r2SCAN meta-GGA predicts that AuPdZrMg in F-43m has a plasma frequency of 5.46 eV, a rms Fermi velocity of 5.89 ×10⁵ m/s and a resistivity times mean free path of 10.2 ×10⁻¹⁶ Ω m².
r2SCAN shifted to the HSE06 gap gives CaAgLi2F8 in C2/m a calculated onset above band gap of 0.08 eV, an onset of direct absorption at 10 per μm of 2.34 eV, a direct absorption at 589 nm of 0.00 per μm and an efficiency of an ideal solar cell 0.5 μm thick by direct absorption of 16.5 %.
r2SCAN meta-GGA predicts that PdNi3Y4 in Pm has a states at the Fermi level of 0.75 per eV per atom.
r2SCAN meta-GGA predicts that CsPuSF2 in Cmcm has a formation energy of -3.01 eV/atom.
r2SCAN+rVV10 gives Pb2Na2CsBr7 in I4/mmm a volume of 34.3 Å³/atom.
r2SCAN meta-GGA predicts that CaO2 in Cmcm has a hole mass (along c) of 1.3 m_e, a hole mass (along b) of 1.5 m_e and a hole mass (along a) of 2.3 m_e.
r2SCAN meta-GGA gives NbNaSe2 in P6_3/mmc a hole mass (in the ab plane) of 0.87 m_e and a hole mass (along c) of 0.57 m_e.
r2SCAN+rVV10 gives ZnO2Cl2 in P-1 an electron mass within layers of 9.5 m_e, an electron density of states mass of 14 m_e, an effective density of conduction states at 300 K of 1.3e+21 per cm³, a distance to the next conduction band of its spin of 0.02 eV, a hole mass of 25 m_e and a hole mass within layers of 19 m_e.